First-principles data

CeNi$_2$GaP [Fmm2, #42] by SevenNet-0 (machine-learned potential) → V/N 15.6 A^3/atom
ScAlSb2 [R3m] by PET-OMAD-S (machine-learned potential) → V/N 31.8 A^3/atom